Relaxed structures from a DFT study of the etch step *Ni + *OH + HCl(g) → *Ni-Cl + H2O(g) (HCl turning OH into H2O; once the site has reacted with 1 HCl) on bare NiO(100)

They can include metastable forms and reference structures, such as a clean host or a free molecule. Learned potentials proposed many of the starting structures, and made any amorphous part.

A slab (Cl2Ni48O47), relaxed in r2SCAN+rVV10 with the first 32 atoms held:
97
Lattice="11.7369 0 0 0 11.7369 0 0 0 22.5" pbc="T T F"
O 1.479 1.464 6
O 4.413 1.464 6
O 7.348 1.464 6
O 10.282 1.464 6
Ni 0.016 2.931 6.016
Ni 2.951 2.931 6.016
Ni 5.885 2.931 6.016
Ni 8.819 2.931 6.016
O 1.479 4.398 6
O 4.413 4.398 6
O 7.348 4.398 6
O 10.282 4.398 6
Ni 0.016 5.865 6.016
Ni 2.951 5.865 6.016
Ni 5.885 5.865 6.016
Ni 8.819 5.865 6.016
O 1.479 7.332 6
O 4.413 7.332 6
O 7.348 7.332 6
O 10.282 7.332 6
Ni 0.016 8.799 6.016
Ni 2.951 8.799 6.016
Ni 5.885 8.799 6.016
Ni 8.819 8.799 6.016
O 1.479 10.266 6
O 4.413 10.266 6
O 7.348 10.266 6
O 10.282 10.266 6
Ni 0.016 11.733 6.016
Ni 2.951 11.733 6.016
Ni 5.885 11.733 6.016
Ni 8.819 11.733 6.016
Ni 1.441 1.476 8.019
Ni 10.262 1.479 8.048
Ni 10.268 4.391 8.024
O 0.011 5.879 8.045
O 8.79 5.882 8.043
Ni 4.405 10.264 8.048
Ni 10.26 10.263 8.046
O 8.794 11.72 8.049
O 0.033 0.009 8.079
O 2.903 0.03 8.099
Ni 4.402 1.468 8.069
Ni 7.344 1.472 8.065
O 0.029 2.901 8.082
O 2.902 2.903 8.103
O 5.858 2.932 8.058
O 8.783 2.931 8.069
Ni 1.442 4.386 8.095
Ni 4.403 4.402 8.051
Ni 7.346 4.393 8.066
O 2.933 5.859 8.06
O 5.864 5.865 8.054
Ni 1.469 7.331 8.053
Ni 4.401 7.327 8.057
Ni 7.332 7.332 8.052
Ni 10.268 7.331 8.054
O 0 8.805 8.053
O 2.94 8.803 8.055
O 5.863 8.8 8.054
O 8.798 8.8 8.051
Ni 1.47 10.262 8.063
Ni 7.332 10.266 8.055
O 5.859 11.733 8.058
O 10.25 1.386 10.019
O 10.239 4.505 9.973
Ni 5.878 0.004 10.103
Ni 8.764 0.002 10.096
O 4.391 1.465 10.12
O 7.315 1.459 10.119
Ni 5.889 2.934 10.104
Ni 2.99 3.027 10.145
O 4.41 4.415 10.1
O 7.313 4.412 10.116
Ni 2.909 5.88 10.107
Ni 5.865 5.869 10.102
Ni 8.774 5.875 10.093
Ni 11.72 5.884 10.088
O 1.455 7.344 10.114
O 4.391 7.331 10.116
O 7.317 7.337 10.112
O 10.251 7.349 10.105
Ni 2.919 8.779 10.097
Ni 5.861 8.789 10.099
Ni 8.774 8.791 10.096
Ni 11.717 8.779 10.096
O 4.409 10.246 10.101
O 10.237 10.232 10.093
O 1.462 10.261 10.113
O 7.319 10.259 10.115
Ni 11.629 11.645 10.112
Ni 3.01 11.653 10.135
O 1.465 4.42 10.152
Ni 8.822 2.943 10.259
Ni 11.442 3.027 10.455
Cl 1.441 1.465 11.144
Cl 10.006 3.019 12.394
